DFT results

DFT (r2SCAN) gives the Ti-O pair (Ti_Si–O_C) in 4H-silicon carbide [No. 186] (lowest-energy configuration for each charge state) (remark: the spin is unsure; not checked against measurements) a lowest principal value of the force dipole tensor at defect charge q = 0 (positive when it dilates the crystal) of 0.6 eV, an intermediate eigenvalue of the elastic dipole tensor in charge state 0 (positive for lattice expansion) of 2.5 eV and a P_1 in the 0 charge state (elastic dipole principal values ordered P_1 ≥ P_2 ≥ P_3, positive for dilatation of the crystal) of 22.8 eV. hybrid DFT (HSE06) predicts that the Sn-O pair (Sn_Ga–O_As) in zincblende gallium arsenide [No. 216] (lowest-energy configuration for each charge state) (remark: the pair may not be bound) has a lowest principal value of the defect elastic dipole, q = +2, Fermi energy at the valence-band maximum (expansion positive) of -3.8 eV, a median eigenvalue of P_ij for q = +2 and E_F = E_v (positive = lattice expansion) of -3.5 eV and a highest principal component of the elastic dipole tensor, P_max (charge state +2, Fermi level at the valence band maximum, positive for expansion of the host) of 7.3 eV. hybrid DFT (HSE06) gives the W-Si pair (W_Hf–Si_Hf) in baddeleyite-type hafnium oxide (lowest-energy configuration for each charge state) (remark: the supercell may bias an open shell's anisotropy; not checked against measurements) a lowest principal value of the force dipole tensor at defect charge q = 0 (positive when it dilates the crystal) of -19.7 eV, an intermediate eigenvalue of the elastic dipole tensor in charge state 0 (positive for lattice expansion) of -1.8 eV and a P_1 in the 0 charge state (elastic dipole principal values ordered P_1 ≥ P_2 ≥ P_3, positive for dilatation of the crystal) of 1.6 eV. DFT (r2SCAN) gives Ge on Al's site next to Y on Al's site in α-Al2O3 [R-3c] (in its lowest form at each charge) (remark: not checked against measurements) a lowest principal value of the defect elastic dipole, q = +1, Fermi energy at the valence-band maximum (expansion positive) of 19.5 eV, a median eigenvalue of P_ij for q = +1 and E_F = E_v (positive = lattice expansion) of 24.4 eV and a highest principal component of the elastic dipole tensor, P_max (charge state +1, Fermi level at the valence band maximum, positive for expansion of the host) of 24.4 eV. DFT (r2SCAN) gives Cd substituting for Ga (Cd_Ga) in monoclinic gallium oxide (lowest-energy configuration for each charge state) (remark: the supercell may bias an open shell's anisotropy; not checked against measurements) a lowest principal value of the force dipole tensor at defect charge q = 0 (positive when it dilates the crystal) of 9.5 eV, an intermediate eigenvalue of the elastic dipole tensor in charge state 0 (positive for lattice expansion) of 11.6 eV and a P_1 in the 0 charge state (elastic dipole principal values ordered P_1 ≥ P_2 ≥ P_3, positive for dilatation of the crystal) of 11.8 eV.